near-interfacial oxygen vacancy in the HfO2/GaAs(110) system, 0.8 Å into the amorphous HfO2 from interface 1, the upper (110) face of GaAs against HfO2, at a site bonded to 1 Ga + 2 Hf / HSE06 (remark: one site in one model; one charge is only metastable; this method missed its lab check) / thermodynamic charge transition level ε(+1/0) referenced to the GaAs valence band maximum: -0.28 eV / E_CBM(GaAs) − ε(+1/0): 1.53 eV / Et − Ev (+1/0), a-HfO2: 3.20 eV / trap level (+1/0) below EC of a-HfO2: 2.35 eV
As dangling bond (backed by two Ga and one As) with added OH near the interface of Al2O3 on As-terminated GaAs(001), site in GaAs, distance to interface 2 = 1.2 Å, lower (001) face with As termination, next to Al2O3 / r²SCAN (remark: one site in one model; one charge is only metastable; a lower structure may be missing; the passivant also bonds to other atoms; the passivant doesn't stay bonded at the defect; the defect moves or rebonds away from this site; its depth differs with its charge; the same calculation in HSE06 missed its lab check) / thermodynamic charge transition level ε(0/-2) referenced to the GaAs valence band maximum: -0.18 eV
near-interface V_As in a pseudomorphic Al0.25Ga0.75As/GaAs(001) heterostructure, d_int = 5.0 Å in Al0.25Ga0.75As (interface #1), 1NN shell: 1 Al, 3 Ga / HISS (remark: one site in one model; includes a wider rearrangement of the stack; the same calculation in HSE06 missed its lab check) / thermodynamic charge transition level ε(+1/-1) referenced to the GaAs valence band maximum: 0.96 eV